DFT results

Compound  Symmetry  System  Method  Remark  Result
Ti8C5  R-3m  -  DFT (r2SCAN)  -  resistivity at 300 K 43.0 μΩ cm
In₂SnO₅  Pnma  300 K  DFT (r2SCAN)  -  cubic forces at classical thermal displacements percent of harmonic 14; four phonon percent of heat carrying phonons scattering 17; tunnelling percent of conductivity 32
Na₃GaS₃  P2₁/c  300 K  DFT (r2SCAN)  -  lattice thermal conductivity (a) 0.72 W/(m K); lattice thermal conductivity (b) 0.77 W/(m K); lattice thermal conductivity (c) 0.72 W/(m K)
hafnium triselenide  P2₁/m  -  r2SCAN+rVV10  -  rms displacement at 298 K (Hf, a) 0.086 Å; rms displacement at 298 K (Hf, b) 0.072 Å; rms displacement at 298 K (Hf, c) 0.089 Å; rms displacement at 298 K (Se, a) 0.091 Å; rms displacement at 298 K (Se, b) 0.101 Å; rms displacement at 298 K (Se, c) 0.109 Å
MgIn₂Te₂Se₂  C2  conduction electrons  HSE06+SOC  -  Seebeck coefficient at 300 K (doping 1e+18 per cm³) -278 μV/K; Seebeck coefficient at 300 K (doping 1e+19 per cm³) -111 μV/K; Seebeck coefficient at 300 K (doping 1e+20 per cm³) -39 μV/K
Zr₅Sn₃N  P6₃/mcm  -  DFT (r2SCAN)  -  electron phonon coupling lambda 0.44; three lowest branches share of lambda 14 %; superconducting temperature 0.54 K; superconducting temperature anisotropic 0.54 K; superconducting temperature by McMillan's formula 0.62 K; superconducting temperature by Allen and Dynes formula 0.63 K
BaGdAgS₃  Cmcm  -  r2SCAN+rVV10  -  mean phonon frequency (Ag) 95 cm-1; mean phonon frequency (Ba) 82 cm-1; mean phonon frequency (Gd) 105 cm-1; mean phonon frequency (S) 221 cm-1
NbV3O8  Cm  -  r2SCAN+U and HSE06  -  static permittivity 15.5
YMnTe₃  P2₁/m  300 K  r2SCAN+rVV10  metallic, and in good metals electrons carry most of the heat; the lattice part leaves out scattering by electrons, so may be too high  lattice thermal conductivity within one 100 nm grain (a) 0.70 W/(m K); lattice thermal conductivity within one 100 nm grain (b) 1.4 W/(m K); lattice thermal conductivity within one 100 nm grain (c) 1.1 W/(m K)
YPd  Cmcm  Pd 3d5/2 core level  hybrid DFT (HSE06)  -  binding energy from the Fermi level 334.43 eV
BaCrP₂O₇  P-1  -  r2SCAN+U  -  rms displacement along one axis at 298 K (Ba) 0.097 Å; rms displacement along one axis at 298 K (Cr) 0.095 Å; rms displacement along one axis at 298 K (P) 0.083 Å; rms displacement along one axis at 298 K (O) 0.107 Å
SrSnTe₂  P4/mmm  -  r2SCAN+SOC  The undoped crystal's own electrons and holes change the coefficient by 10 μV/K or more up to 10¹⁸ per cm³ at 600 K and up to 10¹⁹ at 900 K, and the second set's often at heavier doping and lower temperature too. Those values hang on the gap, and on giving electrons and holes the same relaxation time. r2SCAN usually makes a gap too narrow. HSE06 gives these bands a gap of 0.50 eV  undoped conductivity over relaxation time (a, 300 K) 0.0014 ×10¹⁸ per Ω m s; undoped conductivity over relaxation time (a, 600 K) 0.11 ×10¹⁸ per Ω m s; undoped conductivity over relaxation time (a, 900 K) 0.72 ×10¹⁸ per Ω m s; undoped conductivity over relaxation time (c, 300 K) 0.0011 ×10¹⁸ per Ω m s; undoped conductivity over relaxation time (c, 600 K) 0.076 ×10¹⁸ per Ω m s; undoped conductivity over relaxation time (c, 900 K) 0.47 ×10¹⁸ per Ω m s
K3PdH5  P4/mbm  -  DFT (r2SCAN)  -  rms displacement along one axis at 298 K (K) 0.171 Å; rms displacement along one axis at 298 K (Pd) 0.132 Å; rms displacement along one axis at 298 K (H) 0.228 Å
huntite-type thulium aluminium borate  -  600 K  DFT (r2SCAN)  -  frequency below which heat is carried in 100 nm grains (50%) 143 cm-1; frequency below which heat is carried in 100 nm grains (90%) 415 cm-1
BaYb2NiO5  Immm  -  r2SCAN+U  -  energy above hull 21 meV/atom; density 8.66 g/cm³; formation energy with spin-orbit coupling -2.916 eV/atom
Co3N  P6322  -  DFT (r2SCAN)  -  mean linear thermal expansion at 300 K 9.6 ppm/K; mean linear thermal expansion from 300 to 1000 K 10.5 ppm/K; fully quasi harmonic thermal expansion at 300 K 10.1 ppm/K; electrons part of thermal expansion -0.2 ppm/K; mean Gruneisen parameter at 300 K 1.51; thermal pressure at 300 K 5.5 MPa/K